amorphous InGaZnO4 (cooled at 3 K/ps), Zn atom (neighbours O at 1.98, 1.99, 2.02 and 2.09 Å; H at 1.77 Å; nearest metal In at 2.97 Å; 1.77 Å from the defect) at interstitial H (charge 0; as H on metal; nearest metals Zn at 1.8 Å, Ga at 2.1 Å, Ga at 2.4 Å, Ga at 2.6 Å and Ga at 3.3 Å)
functional: r2SCAN
remark: a learned potential made the glass; the structure isn't a minimum in HSE06; the isotropic part lacks core polarization; this form is never the stable one in HSE06
isotropic part of the ⁶⁷Zn hyperfine interaction: -40.1 MHz
principal ⁶⁷Zn hyperfine coupling constant of smallest magnitude: -23.8 MHz
intermediate-magnitude ⁶⁷Zn A-tensor principal component: -46.0 MHz
largest-magnitude principal value of the ⁶⁷Zn hyperfine tensor: -50.4 MHz

amorphous gallium zinc oxide with an atomic Ga:Zn ratio of 1:5, Zn atom (neighbours O at 1.96, 1.97, 1.98 and 2.05 Å; H at 1.84 Å; nearest metal Zn at 2.89 Å; 1.84 Å from the defect) at interstitial H (charge 0; as H on metal; nearest metals Zn at 1.8 Å, Zn at 1.8 Å, Zn at 2.7 Å, Zn at 2.9 Å and Zn at 2.9 Å)
functional: LAK on r2SCAN geometries
remark: a learned potential made the glass; the isotropic part lacks core polarization; this form is never the stable one in HSE06
isotropic part of the ⁶⁷Zn hyperfine interaction: -41.7 MHz
principal ⁶⁷Zn hyperfine coupling constant of smallest magnitude: -25.4 MHz
intermediate-magnitude ⁶⁷Zn A-tensor principal component: -48.8 MHz
largest-magnitude principal value of the ⁶⁷Zn hyperfine tensor: -50.9 MHz

amorphous In-Ga-Zn oxide (In:Ga:Zn = 1:3:6), Zn atom (neighbours O at 1.90, 1.97 and 1.98 Å; nearest metal Ga at 2.79 Å; 1.99 Å from the defect) at an O vacancy (charge +1; the missing O was bonded to 1 Ga and 3 Zn; nearest metals Ga at 1.6 Å, Zn at 2.0 Å, Zn at 2.0 Å, Zn at 2.6 Å and Zn at 3.5 Å)
functional: LAK on r2SCAN geometries
remark: not checked against measurements; a learned potential made the glass; the isotropic part lacks core polarization; this form is never the stable one in HSE06
isotropic part of the ⁶⁷Zn hyperfine interaction: 67.0 MHz
principal ⁶⁷Zn hyperfine coupling constant of smallest magnitude: 55.3 MHz
intermediate-magnitude ⁶⁷Zn A-tensor principal component: 63.1 MHz
largest-magnitude principal value of the ⁶⁷Zn hyperfine tensor: 82.7 MHz